Computed values

AlPt<sub>5</sub>Ge [P4/mmm, no. 123] by GGA-PBEsol -> bulk modulus 227 GPa
Cd2Hg3SSe4 [R3m] by Stillinger-Weber (force field) -> lowest optical phonon at the zone centre (negative if imaginary) 30.85 cm⁻¹